Calculated properties

- HfNbPtSe6 (P3m1): LDA (remark: doubtful: it includes the strain energy of another functional's geometry) formation energy per atom -0.82 eV atom⁻¹
- KCdSbBrF5 (P1): SG4 (remark: doubtful: it includes the strain energy of another functional's geometry) formation energy per atom -2.09 eV atom⁻¹
- Hf4ZnGaN2 (P-6m2): WC formation energy per atom -1.26 eV atom⁻¹
- Ag2Zn2In2Se5S (P1): PBEsol (remark: doubtful: it relaxed to a cell whose proportions differ from the given one's by over 8%) formation energy per atom -0.47 eV atom⁻¹
- Cd2Au3Si (R-3m): PBEsol formation energy per atom -0.04 eV atom⁻¹
- MgIn2P2 (R-3m): vdW-DF-cx (remark: doubtful: it includes the strain energy of another functional's geometry) formation energy per atom -0.28 eV atom⁻¹
- Y5Pb2O12 (C2/m): HSE06 formation energy per atom -2.56 eV atom⁻¹
- MgZn3S3Te (P3m1): PBEsol formation energy per atom -0.74 eV atom⁻¹
- Zr4C3N (P4/mmm): rSCAN (remark: doubtful: it includes the strain energy of another functional's geometry) formation energy per atom -1.34 eV atom⁻¹
- In3Sc2Au2Zn (P-4m2): OFR2 (remark: doubtful: it includes the strain energy of another functional's geometry) formation energy per atom -0.43 eV atom⁻¹
- Ta8AlGaGe2 (P422): PET-MAD-S 1.6 (machine-learned potential) formation energy per atom -0.33 eV atom⁻¹
- ZrPt2Ni (P4/mmm): HSE06 formation energy per atom -0.99 eV atom⁻¹
- BaCaAg4Si4 (Cmmm): PBEsol formation energy per atom -0.32 eV atom⁻¹
- ScZnGaO4 (Imma): BEEF-vdW formation energy per atom -2.36 eV atom⁻¹
- Ti3Ru (Immm): RPA@r2SCAN formation energy per atom -0.37 eV atom⁻¹
- Au2CuAgIn8 (I4/mmm): PBEsol formation energy per atom -0.14 eV atom⁻¹
- Zr3TiN (Pm-3m): r2SCAN formation energy per atom -0.78 eV atom⁻¹
- Ta2Pb (I4/mmm): HSE06 formation energy per atom 0.24 eV atom⁻¹
- ZnAlSiN3 (P2_1): PET-MAD-S 1.6 (machine-learned potential) formation energy per atom -1.22 eV atom⁻¹
- CaC4Se4 (I41/amd): BEEF-vdW formation energy per atom 0.14 eV atom⁻¹
- Sr3Ta2O8 (R-3m): r2SCAN+D3(BJ)-ATM (remark: doubtful: it includes the strain energy of another functional's geometry) formation energy per atom -3.25 eV atom⁻¹
- Al2PNbO8 (Cmmm): LDA (remark: doubtful: it includes the strain energy of another functional's geometry) formation energy per atom -2.95 eV atom⁻¹
- BaAlCuAs2 (I-4m2): r2SCAN formation energy per atom -0.83 eV atom⁻¹
- Ag4CuAu3Bi4 (I-42m): PBEsol+D3 (remark: doubtful: it includes the strain energy of another functional's geometry) formation energy per atom 0.07 eV atom⁻¹